Computed values

FeAs2O6 in C2/m, at T = 600 K
functional: r2SCAN+U
phonon frequency at which cumulative κ_lat reaches 50% of the total: 105 1/cm
phonon frequency at which cumulative κ_lat reaches 90% of the total: 379 1/cm

CoPt2O6 in P-31m, at T = 600 K
functional: r2SCAN+U
phonon frequency at which cumulative κ_lat reaches 50% of the total: 92 1/cm
phonon frequency at which cumulative κ_lat reaches 90% of the total: 187 1/cm

LaCuHf2N4 in Cmcm, at T = 600 K
functional: r2SCAN meta-GGA
phonon frequency at which cumulative κ_lat reaches 50% of the total: 69 1/cm
phonon frequency at which cumulative κ_lat reaches 90% of the total: 230 1/cm

ordered Ba0.75Sr0.25S in Cmmm, at T = 600 K
functional: r2SCAN+rVV10
phonon frequency at which cumulative κ_lat reaches 50% of the total: 36 1/cm
phonon frequency at which cumulative κ_lat reaches 90% of the total: 96 1/cm

Sn2TeAt2 in R-3m, at T = 300 K
functional: r2SCAN+rVV10
phonon frequency at which cumulative κ_lat reaches 50% of the total: 25 1/cm
phonon frequency at which cumulative κ_lat reaches 90% of the total: 74 1/cm

PaOBr3 in C2/m, at T = 300 K
functional: r2SCAN+rVV10
phonon frequency at which cumulative κ_lat reaches 50% of the total: 78 1/cm
phonon frequency at which cumulative κ_lat reaches 90% of the total: 491 1/cm

ordered Ba0.5Ca0.5Te in R-3m, at T = 300 K
functional: r2SCAN+rVV10
phonon frequency at which cumulative κ_lat reaches 50% of the total: 48 1/cm
phonon frequency at which cumulative κ_lat reaches 90% of the total: 90 1/cm

bornhardtite (Co3Se4), at T = 600 K
functional: r2SCAN meta-GGA
phonon frequency at which cumulative κ_lat reaches 50% of the total: 61 1/cm
phonon frequency at which cumulative κ_lat reaches 90% of the total: 148 1/cm

ordered Mg0.75Zn0.25Se in P-43m, at T = 300 K
functional: r2SCAN+rVV10
phonon frequency at which cumulative κ_lat reaches 50% of the total: 47 1/cm
phonon frequency at which cumulative κ_lat reaches 90% of the total: 99 1/cm

PdGaF6 in P-1, at 300 K
functional: r2SCAN meta-GGA
phonon frequency at which cumulative κ_lat reaches 50% of the total: 64 1/cm
phonon frequency at which cumulative κ_lat reaches 90% of the total: 144 1/cm

ZnMnAlS4 in Imma, at T = 300 K
functional: r2SCAN meta-GGA
phonon frequency at which cumulative κ_lat reaches 50% of the total: 60 1/cm
phonon frequency at which cumulative κ_lat reaches 90% of the total: 155 1/cm

Lu3ScO6 in R-3, at T = 300 K
functional: r2SCAN meta-GGA
phonon frequency at which cumulative κ_lat reaches 50% of the total: 55 1/cm
phonon frequency at which cumulative κ_lat reaches 90% of the total: 102 1/cm

YGaIrO6 in P-31c, at T = 600 K
functional: r2SCAN meta-GGA
phonon frequency at which cumulative κ_lat reaches 50% of the total: 65 1/cm
phonon frequency at which cumulative κ_lat reaches 90% of the total: 139 1/cm

ordered Ge0.5Si0.5 in P-3m1, at T = 600 K
functional: r2SCAN meta-GGA
phonon frequency at which cumulative κ_lat reaches 50% of the total: 69 1/cm
phonon frequency at which cumulative κ_lat reaches 90% of the total: 181 1/cm

TaN in I41md, at 600 K
functional: r2SCAN meta-GGA
phonon frequency at which cumulative κ_lat reaches 50% of the total: 163 1/cm
phonon frequency at which cumulative κ_lat reaches 90% of the total: 212 1/cm

LiSrGaN2 in C2/m, at 600 K
functional: r2SCAN meta-GGA
phonon frequency at which cumulative κ_lat reaches 50% of the total: 51 1/cm
phonon frequency at which cumulative κ_lat reaches 90% of the total: 166 1/cm

RbEu(SO4)2 in C2/c, at 600 K
functional: r2SCAN meta-GGA
phonon frequency at which cumulative κ_lat reaches 50% of the total: 42 1/cm
phonon frequency at which cumulative κ_lat reaches 90% of the total: 180 1/cm

Ba2YFe3O8 in P4/mmm, at T = 600 K
functional: r2SCAN+U
phonon frequency at which cumulative κ_lat reaches 50% of the total: 76 1/cm
phonon frequency at which cumulative κ_lat reaches 90% of the total: 350 1/cm

La2P3N7 in C2/c, at T = 300 K
functional: r2SCAN meta-GGA
phonon frequency at which cumulative κ_lat reaches 50% of the total: 73 1/cm
phonon frequency at which cumulative κ_lat reaches 90% of the total: 332 1/cm

Mn3TiO8 in P63mc, at T = 300 K
functional: r2SCAN+U
phonon frequency at which cumulative κ_lat reaches 50% of the total: 80 1/cm
phonon frequency at which cumulative κ_lat reaches 90% of the total: 155 1/cm

LaTaN3 in Cm, at T = 600 K
functional: r2SCAN meta-GGA
phonon frequency at which cumulative κ_lat reaches 50% of the total: 61 1/cm
phonon frequency at which cumulative κ_lat reaches 90% of the total: 305 1/cm

6H-Ba3Cr2WO9 in P63/mmc, at T = 300 K
functional: r2SCAN+U
phonon frequency at which cumulative κ_lat reaches 50% of the total: 59 1/cm
phonon frequency at which cumulative κ_lat reaches 90% of the total: 227 1/cm

SrRu2O6 in P63/mcm, at 300 K
functional: r2SCAN meta-GGA
phonon frequency at which cumulative κ_lat reaches 50% of the total: 66 1/cm
phonon frequency at which cumulative κ_lat reaches 90% of the total: 196 1/cm

CaGeF in R-3m, at T = 300 K
functional: r2SCAN meta-GGA
phonon frequency at which cumulative κ_lat reaches 50% of the total: 63 1/cm
phonon frequency at which cumulative κ_lat reaches 90% of the total: 151 1/cm

Ba3NiRu2O9 in P63/mmc, at T = 600 K
functional: r2SCAN+U
phonon frequency at which cumulative κ_lat reaches 50% of the total: 59 1/cm
phonon frequency at which cumulative κ_lat reaches 90% of the total: 200 1/cm

Gd3(BO3)2F3 in C2/c, at T = 300 K
functional: r2SCAN meta-GGA
phonon frequency at which cumulative κ_lat reaches 50% of the total: 51 1/cm
phonon frequency at which cumulative κ_lat reaches 90% of the total: 235 1/cm

BaTi6O13 in P-1, at T = 300 K
functional: r2SCAN meta-GGA
phonon frequency at which cumulative κ_lat reaches 50% of the total: 51 1/cm
phonon frequency at which cumulative κ_lat reaches 90% of the total: 221 1/cm

ZnBeTe2 in Pmn21, at T = 600 K
functional: r2SCAN+rVV10
phonon frequency at which cumulative κ_lat reaches 50% of the total: 37 1/cm
phonon frequency at which cumulative κ_lat reaches 90% of the total: 98 1/cm

SrGaGeH in P3m1, at T = 600 K
functional: r2SCAN meta-GGA
phonon frequency at which cumulative κ_lat reaches 50% of the total: 73 1/cm
phonon frequency at which cumulative κ_lat reaches 90% of the total: 132 1/cm

VSe3 in P21/m, at T = 300 K
functional: r2SCAN+rVV10
phonon frequency at which cumulative κ_lat reaches 50% of the total: 42 1/cm
phonon frequency at which cumulative κ_lat reaches 90% of the total: 108 1/cm

Na2Mg2P3O9N in P213, at 300 K
functional: r2SCAN meta-GGA
phonon frequency at which cumulative κ_lat reaches 50% of the total: 45 1/cm
phonon frequency at which cumulative κ_lat reaches 90% of the total: 98 1/cm

RbTmS2 in R-3m, at 600 K
functional: r2SCAN+rVV10
phonon frequency at which cumulative κ_lat reaches 50% of the total: 57 1/cm
phonon frequency at which cumulative κ_lat reaches 90% of the total: 108 1/cm